Computed values

With HSE06 at r²SCAN's lattice, we obtain for the Ga–C complex (GaHf–CO) in hafnium zirconate [Pc] (C1-symmetry defect of charge +1 at a 4-fold coordinated oxygen site, polar orthorhombic structure with alternating (001) layers of hafnium and zirconium) an average C–O bond length over 2 bonds to the defect C of 1.462 Å.